DFT results

Crystal, Symmetry, Case, Functional, Remark, Result
PtSSe, #164, "Bi_Pt, 1-in-8 replacement", GGA-PBE, -, D(E) averaged from about 0.4 eV below to about 0.4 eV above E_F 0.258 states/eV per atom
(110) Y2ScInN4 surface, #99, film thickness 9.5 Å, SCAN, doubtful: it includes the strain energy of another functional's geometry, surface energy σ 1.01 J/m^2